Crystal, Symmetry, Case, Theory, Calculated band gap [eV]
tetragonal Fe4CoPdNi2(100) slab, I4mm, film 5.4 angstroms in thickness, r2SCAN, 0.00